Relaxed structures from a DFT study of these cases:
- an N dangling bond (backed by two Si) with added F near the interface of Si3N4 on the polar faces of GaN
- an N dangling bond (backed by two Si) near the interface of Si3N4 on the polar faces of GaN

They can include metastable forms and reference structures, such as a clean host or a free molecule. Learned potentials proposed many of the starting structures, and made any amorphous part.

A periodic cell (FGa75H20N146Si50), relaxed in r2SCAN:
292
Lattice="11.4786 0 0 -0.4415 11.4701 0 -0.2932 -0.2245 23.9293" pbc="T T T"
H 7.233 10.251 0.017
N 10.172 1.196 0.469
N 1.683 0.387 0.845
N 6.993 1.927 0.818
N 9.195 4.345 0.753
N 6.159 4.945 0.802
N -0.042 6.511 0.803
N 10.529 9.574 0.824
N 4.299 11.044 0.757
N 3.856 2.682 0.854
N 0.776 3.524 0.887
N 3.039 5.738 0.906
N 5.253 8.039 0.892
N 2.146 8.797 0.875
N 8.296 7.318 0.969
N 7.413 10.362 1.006
Ga 8.735 2.445 1.281
Ga 9.23 10.931 1.321
Ga 6.522 0.23 1.442
Ga 3.373 0.862 1.444
Ga 0.411 1.636 1.379
Ga 5.696 3.129 1.44
Ga 4.746 6.222 1.417
Ga 0.829 10.14 1.403
Ga 2.592 4.039 1.5
Ga 10.938 4.766 1.549
Ga 7.862 5.521 1.513
Ga 1.772 6.98 1.454
Ga 10.102 7.811 1.465
Ga 3.901 9.302 1.49
Ga 6.982 8.579 1.566
N 8.783 2.474 3.296
N 9.206 10.911 3.305
N 6.519 0.167 3.398
N 3.465 0.919 3.401
N 0.348 1.709 3.356
N 5.647 3.233 3.391
N 2.563 3.969 3.439
N 10.954 4.778 3.441
N 7.87 5.521 3.424
N 4.805 6.289 3.391
N 1.68 7.057 3.413
N 10.082 7.824 3.394
N 3.894 9.338 3.411
N 0.799 10.095 3.379
N 6.985 8.586 3.47
Ga 1.675 0.422 3.995
Ga 10.081 1.208 4.005
Ga 7 1.962 3.972
Ga 3.894 2.701 4.042
Ga 0.803 3.465 4.044
Ga 9.188 4.228 4.036
Ga 6.088 5.005 4.038
Ga 3.02 5.774 4.01
Ga 2.109 8.841 4.039
Ga 10.516 9.634 4.006
Ga 7.44 10.403 4.01
Ga -0.068 6.568 4.064
Ga 8.323 7.313 4.057
Ga 5.211 8.059 4.062
Ga 4.331 11.13 4.055
N 6.987 1.972 5.94
N 1.671 0.445 5.965
N 10.073 1.211 5.966
N 3.886 2.727 5.988
N 0.795 3.492 5.987
N 9.188 4.258 5.974
N 6.092 5.019 5.976
N 3.005 5.788 5.967
N -0.089 6.569 5.999
N 8.314 7.333 5.987
N 5.203 8.082 5.995
N 2.11 8.865 5.982
N 10.507 9.641 5.956
N 7.432 10.403 5.96
N 4.324 11.147 5.998
Ga 6.537 0.197 6.604
Ga 3.428 0.953 6.624
Ga 0.36 1.714 6.636
Ga 8.739 2.474 6.603
Ga 5.654 3.23 6.602
Ga 2.563 4.008 6.618
Ga 10.96 4.771 6.611
Ga 7.856 5.541 6.585
Ga 4.764 6.289 6.61
Ga 1.695 7.074 6.603
Ga 10.078 7.871 6.613
Ga 6.976 8.62 6.585
Ga 3.875 9.362 6.614
Ga 0.789 10.143 6.626
Ga 9.189 10.903 6.618
N 8.729 2.497 8.549
N 7.846 5.569 8.515
N 1.692 7.09 8.538
N 6.964 8.636 8.522
N 3.867 9.362 8.549
N 6.52 0.2 8.563
N 3.42 0.971 8.573
N 0.359 1.73 8.6
N 5.641 3.24 8.55
N 2.554 4.019 8.57
N 10.965 4.789 8.556
N 4.762 6.291 8.551
N 10.076 7.91 8.555
N 0.788 10.155 8.588
N 9.18 10.915 8.572
Ga 9.174 4.304 9.129
Ga -0.084 6.607 9.129
Ga 8.299 7.362 9.119
Ga 5.205 8.085 9.138
Ga 10.057 1.231 9.198
Ga 6.963 1.984 9.196
Ga 3.874 2.751 9.222
Ga 0.807 3.515 9.245
Ga 6.095 5.02 9.168
Ga 2.987 5.804 9.2
Ga 2.106 8.866 9.208
Ga 7.412 10.403 9.193
Ga 4.29 11.148 9.171
Ga 1.681 0.451 9.275
Ga 10.515 9.689 9.274
N 9.159 4.359 11.047
N -0.101 6.656 11.042
N 8.298 7.398 11.029
N 10.028 1.261 11.131
N 6.1 5.003 11.118
N 2.971 5.821 11.141
N 5.211 8.059 11.068
N 4.243 11.116 11.103
N 1.684 0.457 11.242
N 6.958 1.982 11.162
N 3.868 2.771 11.172
N 0.796 3.543 11.239
N 2.11 8.858 11.154
N 7.39 10.412 11.159
N 10.514 9.767 11.291
Ga 10.926 4.886 11.631
Ga 6.437 0.178 11.71
Ga 8.741 2.583 11.69
Ga 7.833 5.644 11.705
Ga 4.758 6.272 11.712
Ga 10.046 7.925 11.701
Ga 6.954 8.606 11.703
Ga 3.899 9.305 11.718
Ga 0.317 1.727 11.843
Ga 5.632 3.239 11.787
Ga 1.636 7.078 11.782
Ga 3.452 0.981 11.863
Ga 2.576 4.069 11.913
Ga 9.092 11.02 11.861
Ga 0.883 10.139 11.964
H 3.704 1.142 13.439
H 0.169 1.515 13.377
N 6.06 0.039 13.541
N 8.917 2.981 13.537
N 10.748 5.242 13.546
N 8.033 5.804 13.619
N 4.96 6.139 13.613
N 9.931 7.871 13.592
N 6.928 8.309 13.598
N 1.342 7.21 13.69
N 4.019 8.739 13.692
N 2.929 4.288 13.78
N 8.995 0.027 13.906
N 5.548 3.177 13.886
N 1.498 9.922 13.878
H -0.057 4.587 13.981
H 6.522 3.428 14.098
Si 9.111 4.609 14.057
Si 8.351 7.446 14.135
H 4.235 9.676 14.071
Si -0.277 6.886 14.199
Si 5.436 7.649 14.196
H 0.377 2.696 14.394
Si 4.516 4.688 14.379
Si 2.315 8.451 14.388
H 9.293 11.008 14.469
Si 5.573 1.373 14.58
Si 6.933 11.204 14.587
Si 8.801 1.741 14.692
N 0.492 3.437 15.092
Si 2.131 3.907 15.225
Si 0.841 10.718 15.175
N 7.229 1.398 15.269
N 1.478 0.919 15.477
N 10.625 10.715 15.644
N 9.153 4.359 15.724
N 8.425 7.867 15.847
N 4.636 0.523 15.906
N 10.043 1.864 15.903
N 3.351 2.801 15.861
N 11.009 6.784 15.923
N 5.623 7.676 15.929
N 6.583 10.198 15.892
N 2.736 8.263 16.047
Si 10.56 3.48 16.131
N 4.67 4.91 16.129
Si -0.136 0.867 16.282
Si 2.978 1.248 16.298
H 9.003 5.151 16.333
N 1.912 5.261 16.311
Si 7.003 8.612 16.43
Si 4.246 8.01 16.826
N 1.262 10.198 16.808
Si 9.784 7.602 16.872
Si 5.302 10.932 16.88
Si 4.504 3.405 17.02
Si 0.434 5.729 17.006
H 6.399 2.143 17.057
Si 3.358 5.428 17.202
Si -0.385 10.246 17.258
Si 2.534 9.412 17.462
N 4.271 9.664 17.463
N 11.049 4.203 17.568
N 5.671 2.405 17.728
N 2.537 1.456 17.945
H 6.834 6.09 17.908
N 10.341 8.927 17.915
N -0.16 0.352 17.987
N 3.601 6.883 18.049
N 6.907 0.165 18.138
N 9.43 6.465 18.091
N 7.142 8.827 18.13
N 3.471 4.081 18.236
H 1.989 0.716 18.359
N 0.635 6.75 18.36
H 8.808 2.115 18.653
Si 7.983 5.98 18.829
Si 7.447 10.419 18.853
Si 2.64 2.824 18.998
Si 10.075 3.89 19.029
Si 5.955 1.289 19.128
Si 2.143 7.207 19.052
N 2.179 8.956 19.131
N 9.68 2.205 19.171
N 8.383 4.393 19.312
Si 10.681 6.551 19.307
Si 10.415 0.685 19.455
N 9.056 10.658 19.514
Si 6.655 8.194 19.695
Si 10.22 9.277 19.655
N 5.008 -0.039 19.917
N 1.262 3.092 20.033
N 10.865 5.026 20.049
N 3.824 2.355 20.136
N 5.743 4.866 20.272
N 2.098 6.025 20.301
N 7.635 6.926 20.254
N 5.077 7.944 20.282
N 6.714 9.83 20.296
N 6.438 2.417 20.368
N 10.112 7.737 20.378
N 2.182 0.332 20.505
Si 7.244 3.918 20.481
Si 1.784 10.037 20.501
Si 4.748 6.265 20.552
N 0.073 9.879 20.559
Si 0.956 4.745 20.676
Si 3.807 0.773 20.772
Si 4.939 3.403 20.762
Si 4.868 9.796 20.781
N 3.316 5.581 20.905
Si 1.17 1.617 21.082
H -0.277 10.655 21.13
N 11.04 0.924 21.172
Si 8.821 7.399 21.486
N 3.208 9.84 21.601
Si 7.335 10.13 21.907
N 8.408 0.313 22.146
N 7.46 4.154 22.234
N 8.302 8.791 22.289
N 0.675 4.911 22.415
N 5.587 10.168 22.388
N 4.086 0.911 22.463
H 7.598 0.862 22.457
Si 9.855 1.244 22.526
N 4.653 3.553 22.459
N 9.508 6.018 22.485
F 0.322 7.588 22.537
N 1.722 2.346 22.562
N 10.178 3.014 22.565
H 5.651 6.031 22.567
Si 9.014 4.335 22.915
Si 4.074 10.8 22.93
Si 5.904 4.601 22.995
Si -0.315 6.199 22.986
Si 3.478 2.392 23.056
Si 0.416 3.369 23.094
H 10.17 9.297 23.732
H 4.994 7.874 23.802
H 1.878 8.552 23.784
H 7.993 7.2 23.883

A periodic cell (FGa75H20N146Si50, charge +1, net moment 1 μB), relaxed in r2SCAN:
292
Lattice="11.4786 0 0 -0.4415 11.4701 0 -0.2932 -0.2245 23.9293" pbc="T T T"
H 7.213 10.247 0.015
N 10.158 1.186 0.476
N 9.148 4.343 0.726
N 4.292 11.046 0.742
N 1.672 0.381 0.84
N 6.975 1.925 0.797
N 3.842 2.691 0.837
N 6.119 4.952 0.777
N -0.068 6.501 0.813
N 10.517 9.568 0.829
N 0.74 3.501 0.916
N 3.012 5.737 0.882
N 5.232 8.04 0.895
N 2.13 8.793 0.878
N 8.275 7.318 0.963
N 7.398 10.358 1.002
Ga 8.714 2.44 1.283
Ga 9.215 10.92 1.331
Ga 6.512 0.231 1.447
Ga 3.363 0.863 1.438
Ga 0.393 1.611 1.408
Ga 5.686 3.136 1.428
Ga 4.715 6.226 1.426
Ga 0.817 10.136 1.412
Ga 2.572 4.041 1.503
Ga 7.825 5.523 1.502
Ga 1.752 6.977 1.463
Ga 10.079 7.809 1.475
Ga 3.886 9.306 1.488
Ga 10.895 4.757 1.553
Ga 6.962 8.578 1.571
N 8.772 2.469 3.293
N 9.195 10.905 3.31
N 6.51 0.165 3.399
N 3.457 0.918 3.394
N 0.338 1.698 3.371
N 5.637 3.232 3.38
N 2.551 3.967 3.437
N 10.934 4.772 3.442
N 7.853 5.518 3.414
N 4.787 6.286 3.393
N 1.669 7.051 3.417
N 10.07 7.82 3.4
N 3.884 9.338 3.41
N 0.79 10.091 3.384
N 6.972 8.582 3.473
Ga 1.671 0.415 4.006
Ga 10.068 1.202 4.014
Ga 6.988 1.961 3.976
Ga 3.886 2.699 4.041
Ga 0.79 3.461 4.047
Ga 9.169 4.225 4.04
Ga 6.074 5.002 4.04
Ga 3.007 5.769 4.023
Ga 2.101 8.838 4.045
Ga 10.507 9.629 4.014
Ga 7.43 10.398 4.016
Ga -0.081 6.563 4.069
Ga 8.309 7.307 4.061
Ga 5.198 8.057 4.066
Ga 4.322 11.129 4.058
N 6.983 1.969 5.942
N 1.671 0.439 5.973
N 10.07 1.207 5.973
N 3.883 2.723 5.989
N 0.792 3.487 5.99
N 9.183 4.255 5.977
N 6.088 5.016 5.977
N 3.002 5.783 5.976
N -0.091 6.563 6.004
N 8.31 7.328 5.99
N 5.2 8.078 5.998
N 2.109 8.86 5.988
N 10.506 9.636 5.964
N 7.428 10.398 5.966
N 4.321 11.142 6.001
Ga 6.535 0.193 6.608
Ga 3.428 0.949 6.631
Ga 0.359 1.708 6.64
Ga 8.736 2.47 6.607
Ga 5.652 3.228 6.605
Ga 2.561 4.002 6.623
Ga 10.957 4.766 6.615
Ga 7.852 5.537 6.59
Ga 4.763 6.286 6.617
Ga 1.693 7.069 6.61
Ga 10.075 7.865 6.618
Ga 6.973 8.614 6.59
Ga 3.874 9.357 6.621
Ga 0.79 10.138 6.635
Ga 9.188 10.898 6.624
N 7.851 5.565 8.521
N 1.7 7.085 8.547
N 6.969 8.629 8.53
N 6.524 0.195 8.569
N 3.426 0.965 8.583
N 0.368 1.722 8.608
N 8.734 2.493 8.553
N 5.647 3.237 8.555
N 2.56 4.014 8.577
N 10.971 4.784 8.562
N 4.769 6.288 8.56
N 10.083 7.904 8.563
N 3.875 9.356 8.558
N 0.798 10.149 8.6
N 9.187 10.909 8.579
Ga 9.18 4.3 9.132
Ga -0.075 6.601 9.134
Ga 8.306 7.358 9.124
Ga 10.064 1.226 9.199
Ga 6.969 1.979 9.197
Ga 3.881 2.746 9.224
Ga 0.814 3.509 9.247
Ga 6.102 5.017 9.173
Ga 2.996 5.799 9.206
Ga 5.212 8.081 9.151
Ga 2.116 8.859 9.218
Ga 7.418 10.397 9.194
Ga 4.296 11.141 9.178
Ga 1.689 0.445 9.287
Ga 10.523 9.684 9.277
N 8.313 7.395 11.037
N 10.043 1.257 11.134
N 9.173 4.355 11.052
N 6.115 5 11.127
N -0.079 6.651 11.051
N 5.226 8.055 11.088
N 4.255 11.107 11.114
N 6.971 1.977 11.167
N 3.883 2.764 11.179
N 0.811 3.536 11.245
N 2.991 5.814 11.151
N 2.131 8.848 11.171
N 7.406 10.406 11.163
N 1.702 0.448 11.267
N 10.534 9.762 11.3
Ga 10.941 4.88 11.63
Ga 6.453 0.171 11.706
Ga 8.755 2.578 11.691
Ga 7.849 5.64 11.708
Ga 4.775 6.267 11.726
Ga 10.066 7.919 11.699
Ga 6.973 8.603 11.711
Ga 3.914 9.298 11.738
Ga 0.328 1.722 11.85
Ga 5.648 3.236 11.785
Ga 1.659 7.068 11.793
Ga 3.473 0.977 11.868
Ga 2.591 4.061 11.909
Ga 9.109 11.015 11.855
Ga 0.905 10.123 11.975
H 0.168 1.52 13.386
N 6.075 0.021 13.539
H 3.773 1.157 13.454
N 8.932 2.978 13.541
N 10.768 5.236 13.551
N 8.057 5.807 13.625
N 4.986 6.131 13.636
N 9.968 7.866 13.594
N 6.958 8.309 13.615
N 1.384 7.176 13.714
N 4.048 8.716 13.744
N 2.954 4.274 13.781
N 9.012 0.024 13.909
N 5.565 3.174 13.897
N 1.546 9.876 13.912
H -0.037 4.578 13.974
H 6.54 3.417 14.108
Si 9.129 4.604 14.056
Si 8.388 7.445 14.135
H 4.259 9.662 14.103
Si -0.246 6.876 14.198
Si 5.477 7.636 14.217
H 0.398 2.687 14.391
Si 4.538 4.674 14.382
Si 2.356 8.399 14.435
H 9.307 10.999 14.466
Si 5.577 1.362 14.56
Si 6.949 11.204 14.58
Si 8.813 1.736 14.69
N 0.512 3.425 15.094
Si 2.146 3.899 15.214
Si 0.869 10.696 15.177
N 7.237 1.395 15.261
N 1.499 0.899 15.463
N 9.174 4.356 15.725
N 10.656 10.696 15.659
N 8.477 7.882 15.848
N 4.652 0.517 15.909
N 10.06 1.855 15.904
N 3.348 2.795 15.879
N -0.428 6.795 15.927
N 6.602 10.205 15.893
N 5.688 7.665 15.96
Si 10.578 3.472 16.123
N 4.671 4.899 16.148
N 2.782 8.147 16.139
Si -0.116 0.856 16.271
Si 2.994 1.227 16.286
H 9.038 5.159 16.323
N 1.926 5.271 16.293
Si 7.063 8.635 16.428
N 1.311 10.178 16.804
Si 9.836 7.621 16.867
Si 4.331 8.009 16.866
Si 5.33 10.943 16.879
H 6.388 2.165 17.041
Si 4.487 3.395 17.035
Si 0.455 5.729 17.001
Si 3.353 5.41 17.185
Si -0.336 10.249 17.272
Si 2.561 9.381 17.475
N 4.3 9.659 17.469
N 11.064 4.202 17.562
N 5.668 2.415 17.728
N 2.551 1.417 17.937
H 6.886 6.171 17.858
N 10.413 8.918 17.935
N -0.12 0.358 17.99
N 6.941 0.196 18.134
N 9.496 6.472 18.082
N 7.229 8.87 18.121
N 3.754 6.79 18.187
H 2.004 0.672 18.343
N 3.41 4.076 18.251
N 0.721 6.723 18.372
H 8.791 2.08 18.648
Si 8.026 6.029 18.788
Si 7.499 10.459 18.843
Si 2.593 2.779 18.984
Si 10.035 3.883 18.988
Si 5.975 1.31 19.115
N 2.175 8.969 19.142
N 9.667 2.2 19.154
Si 2.151 7.246 19.215
N 8.339 4.418 19.253
Si 10.729 6.537 19.314
Si 10.439 0.693 19.454
N 9.103 10.662 19.506
Si 6.741 8.252 19.684
Si 10.257 9.272 19.668
N 5.028 0.002 19.901
Si 4.628 6.407 19.924
N 1.198 2.999 20.024
N 10.838 4.989 20.038
N 3.77 2.371 20.145
N 5.549 4.933 20.137
N 5.138 8.029 20.149
N 7.665 6.936 20.226
N 6.403 2.489 20.349
N 6.76 9.883 20.286
Si 7.168 4.021 20.418
N 1.881 5.928 20.418
N 10.15 7.72 20.38
N 2.191 0.322 20.515
Si 1.805 10.047 20.524
N 0.1 9.856 20.6
Si 4.914 3.401 20.735
Si 0.839 4.564 20.746
N 3.072 6.545 20.656
Si 4.905 9.824 20.742
Si 3.813 0.783 20.77
Si 1.15 1.56 21.11
N 11.025 0.897 21.189
H -0.267 10.614 21.184
Si 8.84 7.394 21.48
N 3.243 9.861 21.579
Si 7.351 10.139 21.908
N 8.393 0.32 22.152
N 7.377 4.261 22.166
N 8.32 8.795 22.264
N 4.53 3.665 22.392
N 5.603 10.173 22.366
H 7.588 0.845 22.516
N 4.112 0.94 22.454
Si 9.832 1.229 22.541
N 0.614 4.846 22.454
N 9.493 6.007 22.471
F 0.352 7.52 22.525
N 1.687 2.325 22.572
N 10.121 2.996 22.561
H 5.56 6.108 22.57
Si 8.946 4.339 22.889
Si 4.096 10.813 22.92
Si 3.451 2.406 23.044
Si 5.814 4.702 22.965
Si -0.344 6.171 23.008
Si 0.356 3.312 23.139
H 10.158 9.294 23.736
H 4.979 7.862 23.805
H 1.858 8.545 23.788
H 7.973 7.206 23.878

A periodic cell (FGa75H20N146Si50, charge +1, net moment 1 μB), relaxed in r2SCAN:
292
Lattice="11.4786 0 0 -0.4415 11.4701 0 -0.2932 -0.2245 23.9293" pbc="T T T"
H 7.226 10.28 0.017
N 10.163 1.207 0.467
N 9.177 4.357 0.74
N 1.678 0.399 0.837
N 6.98 1.952 0.796
N 3.844 2.694 0.85
N 6.146 4.992 0.757
N -0.05 6.522 0.795
N 10.525 9.589 0.82
N 4.293 11.058 0.763
N 0.762 3.533 0.884
N 3.029 5.753 0.873
N 5.247 8.061 0.887
N 2.14 8.811 0.874
N 8.29 7.343 0.96
N 7.407 10.384 1.005
Ga 8.725 2.456 1.287
Ga 9.226 10.942 1.329
Ga 6.517 0.252 1.447
Ga 0.404 1.642 1.387
Ga 5.681 3.142 1.441
Ga 4.723 6.253 1.418
Ga 0.823 10.155 1.408
Ga 3.362 0.87 1.457
Ga 2.581 4.058 1.497
Ga 10.924 4.778 1.548
Ga 7.858 5.55 1.503
Ga 1.765 6.994 1.454
Ga 10.097 7.829 1.467
Ga 3.892 9.318 1.5
Ga 6.977 8.602 1.571
N 8.776 2.485 3.291
N 9.202 10.923 3.305
N 6.514 0.185 3.396
N 3.46 0.933 3.403
N 0.344 1.72 3.355
N 5.641 3.253 3.379
N 2.556 3.986 3.43
N 10.945 4.79 3.435
N 7.861 5.535 3.409
N 4.797 6.304 3.381
N 1.676 7.068 3.407
N 10.079 7.836 3.391
N 3.889 9.351 3.415
N 0.795 10.108 3.378
N 6.979 8.601 3.47
Ga 1.669 0.433 4.005
Ga 10.076 1.219 4.009
Ga 6.994 1.978 3.978
Ga 3.886 2.717 4.042
Ga 0.797 3.478 4.044
Ga 9.18 4.241 4.035
Ga 6.082 5.023 4.038
Ga 3.014 5.787 4.017
Ga 2.104 8.853 4.044
Ga 10.512 9.646 4.011
Ga 7.436 10.418 4.014
Ga -0.073 6.579 4.065
Ga 8.318 7.326 4.058
Ga 5.207 8.073 4.066
Ga 4.328 11.144 4.061
N 6.983 1.983 5.938
N 1.669 0.455 5.968
N 10.07 1.222 5.966
N 3.884 2.739 5.984
N 0.793 3.501 5.984
N 9.184 4.269 5.969
N 6.09 5.03 5.97
N 3.003 5.798 5.967
N -0.09 6.577 5.997
N 8.312 7.341 5.984
N 5.202 8.091 5.994
N 2.108 8.874 5.983
N 10.505 9.65 5.957
N 7.429 10.413 5.96
N 4.322 11.156 5.999
Ga 6.536 0.206 6.607
Ga 3.426 0.963 6.626
Ga 0.358 1.724 6.639
Ga 8.737 2.484 6.604
Ga 5.652 3.242 6.604
Ga 2.56 4.017 6.62
Ga 10.957 4.78 6.611
Ga 7.854 5.551 6.587
Ga 4.763 6.299 6.613
Ga 1.692 7.083 6.606
Ga 10.076 7.879 6.615
Ga 6.975 8.628 6.587
Ga 3.873 9.37 6.617
Ga 0.787 10.152 6.631
Ga 9.188 10.912 6.621
N 8.729 2.503 8.548
N 5.642 3.247 8.55
N 7.848 5.575 8.515
N 1.692 7.096 8.54
N 6.966 8.64 8.523
N 6.521 0.206 8.563
N 3.421 0.978 8.574
N 0.361 1.736 8.602
N 2.554 4.025 8.57
N 10.965 4.795 8.556
N 4.763 6.296 8.552
N 10.077 7.916 8.556
N 3.869 9.367 8.55
N 0.79 10.162 8.592
N 9.182 10.921 8.573
Ga 9.175 4.309 9.131
Ga -0.084 6.612 9.131
Ga 8.302 7.367 9.122
Ga 5.208 8.09 9.14
Ga 10.058 1.237 9.198
Ga 6.964 1.989 9.196
Ga 3.875 2.758 9.222
Ga 0.808 3.521 9.246
Ga 6.098 5.026 9.168
Ga 2.988 5.81 9.201
Ga 2.108 8.872 9.21
Ga 7.414 10.408 9.191
Ga 4.291 11.154 9.171
Ga 1.683 0.458 9.278
Ga 10.516 9.694 9.275
N 9.163 4.36 11.05
N -0.097 6.659 11.045
N 8.305 7.4 11.033
N 10.033 1.264 11.132
N 6.105 5.005 11.117
N 2.975 5.822 11.142
N 5.217 8.06 11.07
N 4.247 11.118 11.104
N 6.962 1.982 11.163
N 3.873 2.774 11.173
N 0.8 3.546 11.241
N 2.115 8.861 11.156
N 7.396 10.412 11.158
N 1.692 0.463 11.252
N 10.519 9.769 11.294
Ga 10.93 4.888 11.631
Ga 6.444 0.176 11.706
Ga 8.744 2.584 11.691
Ga 7.837 5.645 11.704
Ga 4.762 6.272 11.71
Ga 10.053 7.927 11.706
Ga 6.961 8.608 11.703
Ga 3.904 9.306 11.715
Ga 0.319 1.732 11.845
Ga 5.639 3.241 11.784
Ga 1.641 7.079 11.781
Ga 3.463 0.985 11.86
Ga 2.58 4.071 11.911
Ga 9.096 11.022 11.856
Ga 0.887 10.142 11.961
H 3.762 1.158 13.446
H 0.164 1.521 13.38
N 6.065 0.015 13.538
N 8.918 2.977 13.542
N 10.755 5.239 13.552
N 8.038 5.802 13.62
N 4.965 6.132 13.614
N 9.943 7.866 13.602
N 6.937 8.307 13.602
N 1.353 7.205 13.692
N 4.027 8.734 13.693
N 2.941 4.273 13.781
N 8.998 0.023 13.908
N 5.557 3.171 13.884
N 1.506 9.92 13.88
H -0.05 4.582 13.978
H 6.531 3.414 14.1
Si 9.116 4.604 14.057
Si 8.36 7.441 14.134
H 4.247 9.672 14.065
Si -0.264 6.881 14.203
Si 5.443 7.642 14.189
H 0.382 2.691 14.39
Si 4.529 4.676 14.374
Si 2.324 8.449 14.382
H 9.295 11 14.465
Si 5.561 1.357 14.559
Si 6.937 11.193 14.584
Si 8.796 1.734 14.692
N 0.499 3.428 15.094
Si 2.139 3.895 15.221
Si 0.843 10.713 15.174
N 7.221 1.386 15.266
N 1.475 0.913 15.476
N 9.163 4.358 15.726
N 10.629 10.701 15.652
N 4.634 0.507 15.905
N 10.04 1.858 15.909
N 3.355 2.79 15.872
N -0.443 6.783 15.938
N 5.63 7.662 15.926
N 8.435 7.857 15.853
N 6.593 10.185 15.895
N 2.742 8.264 16.047
Si 10.566 3.473 16.125
N 4.685 4.892 16.132
Si -0.14 0.857 16.28
Si 2.978 1.233 16.294
H 9.021 5.156 16.328
N 1.928 5.251 16.308
Si 7.007 8.597 16.427
Si 4.254 8.004 16.816
N 1.274 10.205 16.814
Si 9.799 7.597 16.866
Si 5.306 10.919 16.868
Si 4.51 3.391 17.024
Si 0.455 5.714 17.009
H 6.394 2.126 17.054
Si 3.376 5.417 17.191
Si -0.373 10.239 17.262
Si 2.548 9.415 17.451
N 4.285 9.651 17.473
N 11.057 4.193 17.568
N 5.675 2.387 17.738
N 2.536 1.439 17.944
H 6.847 6.08 17.882
N 10.374 8.905 17.924
N -0.162 0.341 17.992
N 3.618 6.873 18.041
N 6.914 0.143 18.136
N 9.449 6.46 18.091
N 7.134 8.799 18.137
N 3.472 4.079 18.248
H 1.973 0.706 18.351
N 0.691 6.687 18.408
H 8.833 2.098 18.591
Si 7.991 5.978 18.806
Si 7.444 10.395 18.853
Si 2.645 2.805 18.986
Si 10.073 3.875 19.015
Si 2.198 7.224 19.036
Si 5.967 1.257 19.116
N 2.19 8.955 19.133
N 9.672 2.193 19.164
N 8.381 4.388 19.294
Si 10.69 6.539 19.309
Si 10.406 0.671 19.452
N 9.052 10.637 19.514
Si 6.642 8.174 19.701
Si 10.22 9.264 19.655
N 5.007 -0.05 19.92
N 1.272 3.084 20.034
N 3.82 2.332 20.135
N 10.862 5.009 20.05
N 5.685 4.809 20.238
N 7.615 6.892 20.254
N 5.075 7.91 20.339
N 6.701 9.812 20.297
N 6.469 2.381 20.369
Si 7.236 3.913 20.445
N 2.187 6.015 20.356
N 10.104 7.721 20.375
N 2.169 0.32 20.504
Si 1.778 10.03 20.504
N 0.07 9.858 20.568
Si 0.934 4.702 20.688
Si 4.867 6.251 20.748
Si 3.795 0.749 20.77
Si 4.986 3.302 20.765
Si 4.866 9.801 20.795
N 3.283 5.655 21.038
Si 1.157 1.6 21.083
H -0.283 10.631 21.142
N 11.027 0.917 21.17
Si 8.813 7.382 21.482
N 3.203 9.837 21.603
Si 7.329 10.116 21.909
N 8.402 0.296 22.151
N 7.431 4.202 22.205
N 8.283 8.767 22.282
N 4.644 3.521 22.442
N 0.668 4.902 22.411
H 5.471 6.024 22.397
N 5.582 10.167 22.395
H 7.595 0.831 22.494
N 4.074 0.904 22.46
Si 9.843 1.236 22.531
N 9.504 6.01 22.475
F 0.343 7.561 22.501
N 1.704 2.339 22.56
N 10.155 3.015 22.555
Si 9 4.343 22.91
Si 4.068 10.8 22.943
Si 5.89 4.535 22.989
Si -0.322 6.197 22.986
Si 3.448 2.371 23.061
Si 0.395 3.361 23.098
H 10.172 9.314 23.729
H 4.992 7.919 23.8
H 1.873 8.571 23.783
H 7.989 7.244 23.875
